SevenNet-l3i5 (machine-learned potential) run on Pb2SnTiO6 in R3m, point defect Ti(Pb)× (site 2 of 2), relative to the pure elements, supercell of 30 atoms finished: energy of formation = -0.83 eV
PBEsol run on Ti4C3N in R-3m, (11-20)-oriented surface, 6.0 Å thick film finished: surface energy = 3.71 J/m²
PBE run on zinc-blende InP in F-43m finished: a-axis length = 5.961 Å, theoretical density = 4.573 g/cm3, mean nearest-neighbour (NN) spacing = 2.581 Å, avg. distance from In to its 4 NNs = 2.581 Å [observed: a = 5.87 Å (300 K), density = 4.78 g/cm³ (zincblende)]
AM05 run on Sc2BC2 in I4/mmm, Ti substituting for Sc, 1 in 10 finished: density of electronic states g(E) within roughly 0.4 eV on either side of the Fermi level = 0.352 states/eV per atom
rev-vdW-DF2 run on MoNbSe4 in P-6m2, point defect Mo(Se)× (next to 3 Mo), relative to the pure elements, supercell of 24 atoms finished: energy of formation = 4.47 eV
rVV10 run on Ge2SSe in Pmn21, point defect I(S), sublattice concentration 1/8 finished: a-axis length = 3.850 Å, lattice constant b = 11.15 Å, lattice constant c = 4.510 Å, average of the 3 shortest interatomic distances from the doping site = 3.017 Å, ΔV/V (per-atom volumes) = 2.135 %
HSE06 run on beta-Si3N4 in P63/m, neutral N vacancy (site 1 of 2), 42-atom cell finished: calculated largest spacing between adjacent energy levels near the Fermi level = 3.123 eV, calculated E_gap (HOMO-LUMO) = 0.000 eV, total magnetization of the cell = 1 μB, max. atomic spin moment ms = 0.111 μB [observed: undoped Si3N4 (amorphous): band gap = 5.0 eV (approximate value)]
r²SCAN+rVV10 run on In3Ga3Se5Te in Cm, freestanding sheet, 2 monolayers (remark: doubtful) finished: ionization potential = 5.48 eV
EAM (force field) run on Pt2AuAg in C2/m finished: shear modulus (VRH average) = 46.21 GPa, Hill-averaged Young's modulus = 129.0 GPa, Poisson's ratio (Voigt–Reuss–Hill average) = 0.396, longitudinal wave speed cL in a polycrystal = 3.806 km s⁻¹, polycrystalline shear wave velocity = 1.580 km s⁻¹, Debye temperature from elastic wave velocities = 213.1 K
HSE06@PBE run on phenacite-type Ge3N4, point defect C(N) (site 1 of 2), 6.25% C doping (remark: doubtful) finished: calculated largest spacing between adjacent energy levels near the Fermi level = 2.043 eV
MACE-MPA-0 (machine-learned potential) run on B2 MnZn in Pm-3m, Ga substituting for Zn, 1 in 16 finished: substitution energy E_sub = -0.39 eV
HSE06 run on 1T-CrTe2, freestanding sheet, 3 monolayers finished: calculated electronic band gap = 0.00 eV